Computed values

Zr3Te4S2, sheet by SevenNet-l3i5 (machine-learned potential) (remark: doubtful: the cell and its end members may not have kept one structure) => mixing enthalpy ΔH_mix with respect to ZrTe₂ and ZrS₂ in the same 2D structure -18.97 meV atom⁻¹
Zr3TeS5, sheet by GGA-PBEsol (remark: doubtful: the cell and its end members may not have kept one structure) => mixing enthalpy ΔH_mix with respect to ZrTe₂ and ZrS₂ in the same 2D structure 2.836 meV atom⁻¹